DFT results

r2SCAN gives diffusion of silicon atoms along the Σ9 coincidence-site-lattice symmetric tilt boundary (221)[11̄0] in fcc aluminum (remark: this method missed its lab check) a total activation energy for diffusion along [11̄0] of 0.78 eV, a total activation energy for diffusion along [114̄] of 1.06 eV, a minimum activation energy over directions, referenced to bulk diffusion of -0.56 eV and a segregation-corrected activation energy difference, Qgb + E_seg − Q_bulk (easiest direction) of -0.82 eV.